Simulation summary

| crystal | space group | system | theory | remark | result |
|---|---|---|---|---|---|
| alpha-aluminum oxide | R-3c | Zr_Al, charge -1, spin 1, about C3 symmetry, nucleus: Al with 6 O at 1.84 to 1.97 Å, 4.76 Å from the atom with the most spin, mean of 3 alike | DD-PBE0 on HSE06 geometries | the sign means little, as η is near 1 | aluminum-27 nuclear quadrupole coupling eQV_zz/h 2.16 MHz |
| wurtzite AlN | P63mc | interstitial C, charge 0, spin 1, about Cs symmetry, nucleus: Al with 3 N at 1.86 to 1.87 Å and 1 C at 1.91 Å, 1.91 Å from the atom with the most spin, mean of 2 alike | DD-PBE0 on HSE06 geometries | the ground state is unsure | aluminum-27 nuclear quadrupole coupling eQV_zz/h 5.51 MHz; Voronoi atomic spin population ρ 0.082 electrons |